DFT (PBEsol) predicts that Ag substituting for Ir in V6IrAl in Pm-3 (1 in 4) has a substitutional energy of 3.11 eV. HSE06 hybrid DFT predicts that the point defect Na<sub>Nb</sub> in monoclinic wolframite scandium niobate (1/4 substitution) has a substitutional energy of 13.35 eV. r2SCAN+rVV10 predicts that the point defect Mo<sub>Fe</sub> (next to 4 Fe and 4 Ge) in Fe<sub>3</sub>Ge in Fm-3m (1/24 substitution) (remark: doubtful: it includes the strain energy of another functional's geometry) has a substitutional energy of 0.38 eV. SevenNet-l3i5 (machine-learned potential) gives Bi substituting for Sn in Pd2CuSn in P4/mmm (1 in 8) a substitutional energy of 0.84 eV. r2SCAN meta-GGA gives the point defect Fe<sub>Ni</sub> in CaNi<sub>2</sub>Zn<sub>3</sub> in P6/mmm (1/12 substitution) a substitutional energy of 1.12 eV. r2SCAN meta-GGA predicts that Pd substituting for Pt in PtZn3 in Pmmn (1 in 8) has a substitutional energy of 0.26 eV. HSE06 hybrid DFT gives N substituting for C (site 1 of 3) in Zr6C5 in C2/m (1 in 15) (remark: doubtful: it includes the strain energy of another functional's geometry) a substitutional energy of -1.91 eV. r2SCAN+rVV10 gives Pd substituting for Ni (next to 4 Co and 8 Ni) in CoNi6Cu in P4/mmm (1 in 24) a substitutional energy of 0.36 eV. HSE06 hybrid DFT predicts that the point defect Hf<sub>Sc</sub> in NiAs-type scandium monotelluride (1/24 substitution) has a substitutional energy of 1.71 eV. DFT (PBEsol) gives the point defect K<sub>Ba</sub> in Ba<sub>2</sub>CuN<sub>2</sub> in I4/mmm (1/10 substitution) a substitutional energy of 2.06 eV. rev-vdW-DF2 gives Cu substituting for Zn in PbSn2ZnS4 in P1 (1 in 4) (remark: doubtful: it includes the strain energy of another functional's geometry) a substitutional energy of 1.39 eV. r2SCAN meta-GGA gives the point defect Na<sub>Ga</sub> in chalcopyrite copper gallium diselenide (1/10 substitution) a substitutional energy of 0.60 eV. BLYP predicts that Li substituting for V in Ni3V2O8 in Cmce (1 in 4) (remark: doubtful: it includes the strain energy of another functional's geometry) has a substitutional energy of 5.83 eV. HSE06 hybrid DFT predicts that Pb substituting for Pt in Pt2Al3 in P-3m1 (1 in 18) (remark: doubtful) has a substitutional energy of 4.67 eV. DFT (PBEsol) gives the point defect Zr<sub>Ac</sub> in AcScO<sub>3</sub> in Imma (1/8 substitution) a substitutional energy of 3.26 eV. DFT (PBEsol) predicts that the point defect Ni<sub>Ir</sub> (next to 10 Ir and 2 Mo) in MoIr<sub>7</sub> in Fm-3m (1/28 substitution) has a substitutional energy of 0.41 eV. DFT (PBEsol) predicts that As substituting for O in HfGeO4 in I41/a (1 in 16) has a substitutional energy of 7.69 eV. DFT (PBEsol) predicts that Hf substituting for W in 2H-WSe2 in P63/mmc (1 in 8) (remark: doubtful: it includes the strain energy of another functional's geometry) has a substitutional energy of -0.89 eV. DFT (PBEsol) gives the point defect Al<sub>Si</sub> in Ti<sub>10</sub>Ge<sub>3</sub>Si<sub>3</sub> in P-62m (1/6 substitution) a substitutional energy of 1.48 eV. rev-vdW-DF2 gives the point defect C<sub>N</sub> (5-fold site) in Mg<sub>3</sub>N<sub>2</sub> (magnesium nitride) in P6<sub>3</sub>/mmc (1/28 substitution) (remark: doubtful: it includes the strain energy of another functional's geometry) a substitutional energy of 4.55 eV. r2SCAN+D3(BJ) predicts that In substituting for Ge in Y2GeMoO8 in I-4 (1 in 4) has a substitutional energy of 3.35 eV. HSE06 hybrid DFT gives the point defect Bi<sub>Ge</sub> (4-fold site) in Y<sub>2</sub>Pd<sub>4</sub>GaGe<sub>3</sub> in C222 (1/9 substitution) a substitutional energy of 0.92 eV. r2SCAN+SOC gives the point defect La<sub>Y</sub> in Y<sub>2</sub>PtCu<sub>4</sub>Ga<sub>3</sub> in P-4m2 (1/8 substitution) (remark: doubtful: it includes the strain energy of another functional's geometry) a substitutional energy of 0.14 eV. DFT-LDA predicts that the point defect Se<sub>N</sub> in Ba<sub>3</sub>NF<sub>3</sub> in P2<sub>1</sub>/m (1/4 substitution) (remark: doubtful: it includes the strain energy of another functional's geometry) has a substitutional energy of -0.97 eV. SevenNet-l3i5 (machine-learned potential) gives P substituting for N (site 3 of 4) in Y6ScInN8 in P2/m (1 in 16) a substitutional energy of 1.43 eV. BEEF-vdW gives Na substituting for Co in PtCoO2 delafossite (1 in 7) (remark: doubtful: it includes the strain energy of another functional's geometry) a substitutional energy of 0.47 eV. DFT (PBEsol) gives the point defect Sn<sub>Sb</sub> (site 4 of 4) in HgGa<sub>4</sub>Sb<sub>4</sub>Se in Cm (1/12 substitution) a substitutional energy of 0.58 eV. r2SCAN+rVV10+SOC predicts that Pb substituting for Si (site 5 of 8) in Si8Ge3Sn5 in P1 (1 in 16) (remark: doubtful: it includes the strain energy of another functional's geometry) has a substitutional energy of 0.90 eV. r2SCAN meta-GGA predicts that the point defect Ba<sub>Sr</sub> in Sr<sub>2</sub>Au<sub>4</sub>AlSn<sub>3</sub> in P-4m2 (1/6 substitution) (remark: doubtful: it includes the strain energy of another functional's geometry) has a substitutional energy of -0.11 eV. r2SCAN meta-GGA gives the point defect W<sub>Ta</sub> (next to 4 As and 2 P) in Ta<sub>3</sub>Nb<sub>3</sub>AsP<sub>5</sub> in P1 (1/12 substitution) a substitutional energy of 1.12 eV. PET-OMat-S (machine-learned potential) gives the point defect Ni<sub>Co</sub> in D019 WCo<sub>3</sub> in P6<sub>3</sub>/mmc (1/18 substitution) a substitutional energy of 0.05 eV. HSE06 hybrid DFT predicts that the point defect Sn<sub>Si</sub> (5-fold site) in Ba<sub>2</sub>Al<sub>4</sub>Si<sub>3</sub>Ge in C222 (1/9 substitution) has a substitutional energy of -0.17 eV.